Compound & Space group & Case & Theory & D(E) averaged from about 0.4 eV below to about 0.4 eV above E$_F$ [states/eV per atom] \\
\hline
HfZrCu$_2$Ga$_2$ & No. 187 & ordered P$\bar{6}$m2 structure with 75% unlike-atom pairs & r²SCAN & 0.468 \\
pentaniobium trisilicide & No. 140 & P = 4 GPa & vdW-DF2 & 0.429 \\